Compound  System  Method  Shortest As–Ga bond length, q = +1 [Å]  Shortest As–Ga bond length, q = 0 [Å]  Shortest As–Ga bond length, q = -1 [Å]
gallium(III) antimonide  As interstitial defect  r2SCAN+rVV10  2.33  2.37  2.32